1. K4RuN6O12 in R-3, neutral K vacancy (site 1 of 2), 46-atom cell, from the pure elements: DFT (r2SCAN) formation energy 5.08 eV
2. W-Mo compound W2Mo13 in P-1, neutral Mo-site vacancy (site 6 of 7), 30-atom cell, Mo-rich: PET-OMAD-S (machine-learned potential) formation energy 3.11 eV
3. Au9AgIn2 in P4/mmm, neutral Ag interstitial, 24-atom cell, from the pure elements: DFT (r2SCAN) formation energy 3.47 eV
4. Sr4MoAlO8 in Cmmm, neutral Mo interstitial, 28-atom cell, from the pure elements: WC (remark: doubtful: it includes the strain energy of another functional's geometry) formation energy 8.34 eV
5. titanium hafnium niobium carbide TiHf2NbC4 in R3m, neutral C-site vacancy (next to 6 Hf), 32-atom cell, from the pure elements: DFT (PBEsol) formation energy 1.30 eV
6. lanthanum rhodium germanide LaRhGe2 in Cmcm, neutral Rh-site vacancy, 32-atom cell, from the pure elements: PET-MAD-S 1.6 (machine-learned potential) formation energy 1.64 eV
7. Zr8NO3 in C2/m, neutral Zr-site vacancy (site 1 of 3), 36-atom cell, from the pure elements: SevenNet-l3i5 (machine-learned potential) formation energy 1.59 eV
8. Rh2NiGa3 in P4/mmm, neutral Ni vacancy, 24-atom cell, from the pure elements: DFT (PBEsol) formation energy 0.48 eV
9. Mg-Ag-Ga compound Mg2AgGa8 in P4/mmm, neutral Ga-site vacancy (site 2 of 3), 33-atom cell, from the pure elements: DFT (PBEsol) formation energy 0.59 eV
10. lithium chromium chloride Li5CrCl8 in Cmmm, neutral Li-site vacancy (site 2 of 2), 28-atom cell, from the pure elements: DFT (r2SCAN) formation energy 4.98 eV
11. ZrRh2Cu in P4/mmm, neutral Zr vacancy, 32-atom cell, from the pure elements: SOGGA (remark: doubtful: it includes the strain energy of another functional's geometry) formation energy 5.85 eV
12. GaAl5Sb6 in R3, neutral H interstitial, 48-atom cell, from the pure elements: DFT (PBEsol) formation energy 1.15 eV